Calculated properties

formula & system & method & remark & specific resistance added to the clean boundary's [fΩ m²] & specific resistance [fΩ m²] & mean electron reflection probability [%] & Landauer conductance per area [×10¹⁵ S/m²] \\
\hline
Ni at the interface of a Σ13 (510)[001] symmetric tilt bicrystal of fcc Cu & on Cu sites, solute coverage 1.02 atoms/nm² & LAK + Landauer transport & the same calculation in r2SCAN missed its lab check on pure metals' clean boundaries; the solute hardly binds there; the solute's site lies off the boundary plane; may not be converged & 0.018 & 0.134 & 13.1 & 0.9785 \\
O at the Σ3 (112)[1$\bar{1}$0] coherent twin boundary in bcc W & interstitial occupancy, solute areal density of 8.13×10¹⁴ cm⁻² & r2SCAN + Landauer transport & this method missed its lab check on pure metals' clean boundaries; may not be converged & 0.631 & 1.63 & 57.7 & 0.3546 \\
O impurity in a Σ3 [1$\bar{1}$0](112) symmetric tilt boundary of FCC Al & interstitial occupancy, solute areal density of 1.28×10¹⁴ cm⁻² & PBEsol + Landauer transport & the same calculation in r2SCAN missed its lab check on pure metals' clean boundaries; may not be converged & 0.070 & 0.366 & 35.4 & 0.9656 \\
Ag occupying the Al site at the (211) twin boundary in θ-CuAl$_{2}$ & 2.71 at/nm² of solute & LAK + Landauer transport & the same calculation in r2SCAN missed its lab check on pure metals' clean boundaries; may include another fault beside the boundary; may not be converged & 0.272 & 1.22 & 53.2 & 0.4363 \\
cobalt at the symmetric [$\bar{1}$11] tilt boundary Σ7 (321) of fcc iridium & on Ir sites, solute coverage 1.21 atoms/nm² & r2SCAN + Landauer transport & this method missed its lab check on pure metals' clean boundaries; what a magnetic solute adds depends strongly on the functional; may not be converged & 0.048 & 0.803 & 61.7 & 0.7679 \\
Sn impurity in a Σ3 [1$\bar{1}$0](112) symmetric tilt boundary of FCC Rh & on Rh sites, solute coverage 5.65 atoms/nm² & r2SCAN + Landauer transport & this method missed its lab check on pure metals' clean boundaries; may not be converged & 0.306 & 0.673 & 60.9 & 0.9048 \\
F at the (11-23)[1-100] symmetric tilt grain boundary in hcp Ru & substituting for Ru, 3.63 solute atoms per nm² & r2SCAN + Landauer transport & this method missed its lab check on pure metals' clean boundaries; the solute changed the boundary's structure; may not be converged & 0.165 & 0.814 & 58.7 & 0.7202 \\
Σ17 (530)[001] symmetric tilt boundary in bcc molybdenum containing scandium impurities & on Mo sites, solute coverage 3.46 atoms/nm² & PBEsol + Landauer transport & the same calculation in r2SCAN missed its lab check on pure metals' clean boundaries; may not be converged & 0.068 & 0.879 & 52.1 & 0.5929 \\
Cl substitutionals on Si sites at the (101) TB in C54 TiSi$_{2}$ & solute density 2.49 per nm², axis labels chosen so that a < b < c & LAK + Landauer transport & the same calculation in r2SCAN missed its lab check on pure metals' clean boundaries; the solute hardly binds there; the solute's site lies off the boundary plane; may not be converged & 0.203 & 1.17 & 43.1 & 0.3687 \\
Cu-for-Si substitution at the (111) twin boundary of MnP-structure NiSi & 2.63 at/nm² of solute & r2SCAN + Landauer transport & this method missed its lab check on pure metals' clean boundaries; the solute hardly binds there; the solute's site lies off the boundary plane; may not be converged & 0.1 & 1.65 & 50.3 & 0.3042 \\
substitutional Mn on the Al site at the Σ7(321)[$\bar{1}$11] symmetric tilt grain boundary in CsCl-type RuAl & 3.0 at/nm² of solute & LDA + Landauer transport & the same calculation in r2SCAN missed its lab check on pure metals' clean boundaries; the solute hardly binds there; the solute's site lies off the boundary plane; what a magnetic solute adds depends strongly on the functional; may not be converged & 0.41 & 1.47 & 66.8 & 0.4546 \\
substitutional Cu on the Ni site at the Σ7(321)[$\bar{1}$11] symmetric tilt grain boundary in CsCl-type NiAl & 1.09 at/nm² of solute & PBEsol + Landauer transport & the same calculation in r2SCAN missed its lab check on pure metals' clean boundaries; may not be converged & 0.016 & 0.725 & 43.2 & 0.5955 \\
tantalum on the Sc sublattice at the Σ5 (310)[001] symmetric tilt grain boundary in L1₂-ordered Al$_{3}$Sc & 0.95 at/nm² of solute & PBEsol + Landauer transport & the same calculation in r2SCAN missed its lab check on pure metals' clean boundaries; may not be converged & -0.010 & 1.75 & 50.4 & 0.2881 \\